Calculated properties

orthorhombic SnInTlBr₄ (space group Cmcm, orthorhombic) by r2SCAN+rVV10 → nearest neighbours (Sn–Br) 2.85 Å, nearest neighbours (In–Br) 2.86 Å, nearest neighbours (Tl–Br) 3.08 Å
monoclinic ScNa₃Cl₆ (space group P2₁/c, monoclinic) by r2SCAN shifted to the HSE06 gap → refractive index at long wavelengths 1.69, electronic permittivity 2.85, refractive index at 589 nm 1.72, birefringence at long wavelengths 0.007, birefringence at 589 nm 0.008, Abbe number 36
C13H7F4N (space group P21) by r2SCAN+rVV10 → mean electron effective mass 5.60 electron masses
monoclinic RbS₂IO₈ (space group C2/m, monoclinic) by HSE06 hybrid DFT → theoretical band gap 4.17 eV